Simulation summary

amorphous InGaZnO4 of low density (5.24 g/cm³), O atom (bonded to 1 In and 2 Ga; to 2 In and 2 Ga without the defect; 2.92 Å from the defect) at an O vacancy holding two H (charge +2; as one H on metal and a hydroxyl; the missing O was bonded to 2 In and 2 Zn; nearest metals Zn at 1.9 Å, Zn at 2.0 Å, In at 2.3 Å, In at 2.7 Å and Ga at 3.5 Å) by DFT (r2SCAN) (remark: such values missed their lab check; a learned potential made the glass) => ¹⁷O quadrupole coupling constant (C_Q) -2.43 MHz, electric field gradient asymmetry parameter 0.81